DFT results

Q: What does DFT (PBEsol) give for TaSiC2 (space group P63mc) (-2.25% uniaxial strain along [1-100])?
A: The mean transverse strain ε_trans is 0.535 %.